Computed values

RbAuF6 (R-3) by DFT (r2SCAN) => static dielectric constant 4.5
PuOF (P4/nmm) by r2SCAN and HSE06 => static dielectric constant 12.7